{"formula": "MoSi2-type Hf2Cu", "sg": "I4/mmm", "case": "-1.6% biaxial strain in the (001) plane", "xc": "DFT (PBEsol)", "theoretical electronic band gap [eV]": 0.00}
{"formula": "PtNa₂O₆", "sg": "R-3", "case": "at 3 GPa", "xc": "DFT (PBE)", "theoretical electronic band gap [eV]": 1.11}
{"formula": "ZnCd₃Se₄", "sg": "P3m1", "case": "+4.5% [11-20] uniaxial strain, lateral dimensions fixed", "xc": "HSE06 hybrid DFT", "theoretical electronic band gap [eV]": 1.57}
{"formula": "Hf2SnO6", "sg": "P-3m1", "xc": "HSE06@PBE", "theoretical electronic band gap [eV]": 4.12}
{"formula": "cubic AlBiO₃", "case": "at 8 GPa", "xc": "HSE06@PBE", "theoretical electronic band gap [eV]": 3.06}
{"formula": "Ga₂InYO₆", "sg": "R3", "case": "+3% equibiaxial strain in (10-10), other strain components zero", "xc": "HSE06@PBE", "theoretical electronic band gap [eV]": 3.17}
{"formula": "NbTaAl₂S₈", "sg": "C2", "case": "biaxially strained by +3% in the (001) plane", "xc": "HSE06@PBE", "theoretical electronic band gap [eV]": 2.66}
{"formula": "YLaO₃", "sg": "R-3c", "xc": "HSE06 hybrid DFT", "theoretical electronic band gap [eV]": 5.79}
{"formula": "NaCl", "sg": "P6₃mc", "case": "lattice parameters set to AgCl values", "xc": "DFT (PBEsol)", "theoretical electronic band gap [eV]": 5.14, "experimental value": "unstrained NaCl (Fm-3m): band gap 8.8 eV (single crystal, approximate, from Wannier-Mott exciton series limit)"}
{"formula": "AlTaO4", "sg": "Cmmm", "xc": "DFT (PBEsol)", "theoretical electronic band gap [eV]": 1.60}
{"formula": "InCaRbP₂", "sg": "P-4m2", "case": "biaxially strained by -1.2% in the (001) plane", "xc": "r2SCAN+D3(BJ)", "theoretical electronic band gap [eV]": 1.23}
{"formula": "rock salt BaSe", "sg": "Fm-3m", "xc": "GW (G0W0 from PBE)", "theoretical electronic band gap [eV]": 3.16, "experimental value": "band gap 3.42 eV (NaCl structure, 2 K, indirect, X-Gamma)"}